Simulation summary

Q: What does PBEsol give for a (11-20)-oriented film of AsP (t ≈ 9 Å, outermost As atoms replaced with Ge)?
A: The density of electronic states g(E) within roughly 0.2 eV on either side of the Fermi level is 0.539 states/eV per atom.